{"formula": "K2Mg3Te4", "sg": "C222, orthorhombic", "xc": "r2SCAN+rVV10", "B0 [GPa]": 21}
{"formula": "PrPaNi2In", "sg": "Cmmm, orthorhombic", "xc": "DFT-r2SCAN", "B0 [GPa]": 96}
{"formula": "TiWSi4", "sg": "P6422", "xc": "DFT-r2SCAN", "B0 [GPa]": 193}
{"formula": "YHfPd6", "sg": "Fm-3m, cubic", "xc": "DFT-r2SCAN", "B0 [GPa]": 167}
{"formula": "HfSnS3", "sg": "P21/c, monoclinic", "xc": "r2SCAN+rVV10", "B0 [GPa]": 45}
{"formula": "MgIn3ON3", "sg": "Pmc21, orthorhombic", "xc": "r2SCAN+rVV10", "B0 [GPa]": 133}
{"formula": "RuIr2ZnGa2Ge2", "sg": "Pnna", "xc": "DFT-r2SCAN", "B0 [GPa]": 177}
{"formula": "V2BeSi3", "sg": "C2221, orthorhombic", "xc": "DFT-r2SCAN", "B0 [GPa]": 178}
{"formula": "GdMn2O5", "sg": "Pbam, orthorhombic", "xc": "DFT-r2SCAN", "B0 [GPa]": 177}
{"formula": "ZrMo4Ge3", "sg": "I4/mcm", "xc": "DFT-r2SCAN", "B0 [GPa]": 195}
{"formula": "Li2Nb2Rh2TlIn", "sg": "P-4m2, tetragonal", "xc": "r2SCAN+rVV10", "B0 [GPa]": 153}
{"formula": "Mg4Te3I2", "sg": "I-4m2, tetragonal", "xc": "r2SCAN+rVV10", "B0 [GPa]": 21}